DFT results

compound; space group; system; functional; remark; result
intermetallic Sc₄CoAg₃; P4/mmm, tetragonal; uniaxial strain ε = +1.2% along [001]; r2SCAN; -; "density of states within about 0.2 eV of the Fermi level 0.676 states/eV per atom; spin polarisation near the Fermi level 4.49 %; largest spin moment on one atom 1.416 μB"
TiSiC₂; R3m, rhombohedral; R3m-ordered, unlike-pair fraction 50%; RPA@r2SCAN; -; energy relative to the R3m order with 25% unlike pairs 57.14 meV/atom
hafnium tin platinum telluride (HfSnPt₂Te₈); C2/m, monoclinic; -; r2SCAN+rVV10; -; formation energy -0.49 eV/atom
ScAs (scandium arsenide); Pm3̄m, cubic; at the lattice parameters of ScSb; r2SCAN; -; density of states within about 0.2 eV of the Fermi level 0.618 states/eV per atom
Sn₃Zn₆In₂Sr₄Ge₅; Fmm2, orthorhombic; -; r2SCAN; -; volume 23.1 Å³/atom
W₂VSe₄Te₂; P3m1, trigonal; -; LDA; doubtful: it includes the strain energy of another functional's geometry; formation energy -0.45 eV/atom
NdAs₂O₄Cl; P4/mmm, tetragonal; -; PBEsol; -; formation energy -1.78 eV/atom
intermetallic Pd₉InSn₂; P4/mmm, tetragonal; at the lattice parameters of Ni₉InSn₂; PBEsol; -; "mean distance to the nearest neighbour 2.595 Å; mean distance from the Pd site to its 12 nearest neighbours 2.601 Å"
tin mercury sulfide (SnHg₃S₄); P4̄3m, cubic; (001) in-plane biaxial strain of +2%; r2SCAN; -; volume 28.0 Å³/atom
manganese zinc tungsten oxide (MnZn₂WO₆); P1, triclinic; moments aligned in the same direction; BLYP; -; largest spin moment on one atom 4.432 μB
SiGe; R3m, rhombohedral; -; WC; doubtful: it includes the strain energy of another functional's geometry; energy relative to the P4322 order 1.788 meV/atom
intermetallic MnPdNi; C2/m, monoclinic; pressurized to 5 GPa; PBEsol; -; volume 12.4 Å³/atom
Ag2Cu2Al; Imm2; -2% uniaxial strain along [100]; PBEsol; -; volume 14.2 Å³/atom
AlB₃N₂As₂; Pmm2, orthorhombic; -; PET-MAD-S 1.6+D3(BJ) (machine-learned potential); -; formation energy 0.06 eV/atom
ruthenium selenide (RuSe₄); C2/m, monoclinic; -; r2SCAN; -; density of states within about 0.2 eV of the Fermi level 0.274 states/eV per atom
SnHg₂SiAs₄; Ama2, orthorhombic; -; PBEsol; -; energy relative to the I-4 order 81.56 meV/atom